We ran DFT-PBEsol on the (1 1 0) facet of Ti2ZnAl [P4/mmm, tetragonal] and found that its surface energy is 1.90 J/m2.
When the (101) surface of BiSc2O2 [I4/mmm] is calculated with DFT-r2SCAN, the surface energy is 0.82 J/m2.
We ran DFT-r2SCAN on the (010) surface of Pd3Au13 [C2/m] and found that its surface energy is 1.20 J/m2.
We ran DFT-r2SCAN on the (0 1 0) facet of TiGaGe [Cmcm, orthorhombic] and found that its surface energy is 1.13 J/m2.
When the (1 0 1) facet of TiFe5 [Cmmm, orthorhombic] is calculated with DFT-r2SCAN, the surface energy is 2.38 J/m2.
When the (111) surface of SrRh2Ga2 [Fddd] is calculated with DFT-r2SCAN, the surface energy is 1.09 J/m2.
When the (3 1 -1) facet of Dy3Sc2S7 [C2/m, monoclinic] is calculated with DFT-r2SCAN, the surface energy is 0.67 J/m2.
We ran r²SCAN+rVV10 on the (1 0 1) facet of Te2O5 [P2_1, monoclinic] and found that its surface energy is 0.85 J/m2.
When the (001) surface of stannite Cu2ZnGeS4 [I-42m] is calculated with r²SCAN+rVV10 (remark: may be polar), the surface energy is 1.49 J/m2.
When the (01-12) facet of Zr6ON [R32, rhombohedral] is calculated with DFT-r2SCAN, the surface energy is 1.95 J/m2.
We ran DFT-r2SCAN on the (010) surface of Sr3Pt2Ga [Cmcm] and found that its surface energy is 0.42 J/m2.
When the (2 2 1) facet of Co5Ir3 [C2/c, monoclinic] is calculated with DFT-r2SCAN, the surface energy is 2.34 J/m2.
When the (21-30) surface of Nb5Si3B [P63/mcm] is calculated with DFT-r2SCAN, the surface energy is 2.50 J/m2.
When the (1 1 1) facet of CaNiSi2O6 [C2/c, monoclinic] is calculated with r²SCAN+U, the surface energy is 1.20 J/m2.
We ran DFT-r2SCAN on the (1 1 0) facet of Ag16Al15AsTe8Se24 [P1, triclinic] and found that its surface energy is 0.37 J/m2.
We ran DFT-PBEsol on the (1 1 1) facet of tetragonal Mo5Si3 and found that its surface energy is 2.77 J/m2.